Task: estimate the r2SCAN result for BaSr2MoN4 (Pmn21).
Answer: r2SCAN gap without the coupling 2.53 eV

Task: estimate the r2SCAN result for Cs2Ge3Br8 (C2/m).
Answer: r2SCAN gap without the coupling 2.92 eV

Task: estimate the r2SCAN result for Ba3SrBi2O9 (P-3m1).
Answer: r2SCAN gap without the coupling 0.67 eV

Task: estimate the r2SCAN result for cubic antiperovskite Sr3GeO (Pm-3m).
Answer: r2SCAN gap without the coupling 0.09 eV

Task: estimate the r2SCAN result for KBa2AcS4 (P2/m).
Answer: r2SCAN gap without the coupling 1.99 eV

Task: estimate the r2SCAN result for CaAl2Se4 (P4/nbm).
Answer: r2SCAN gap without the coupling 3.07 eV

Task: estimate the r2SCAN result for Na4V2O7 (C2/m).
Answer: r2SCAN gap without the coupling 3.71 eV

Q: What does r2SCAN give for NaSr3NbO6 (R-3c)?
A: The r2SCAN gap without the coupling is 3.90 eV.

Task: estimate the r2SCAN result for MgAlBO4 (Pnma).
Answer: r2SCAN gap without the coupling 7.16 eV

Task: estimate the r2SCAN result for CaTeO3 (P21).
Answer: r2SCAN gap without the coupling 3.59 eV

Q: What does r2SCAN give for C2H5N5 (P31)?
A: The r2SCAN gap without the coupling is 5.59 eV.

Task: estimate the r2SCAN result for TlAg3TiSe4 (P-43m).
Answer: r2SCAN gap without the coupling 1.49 eV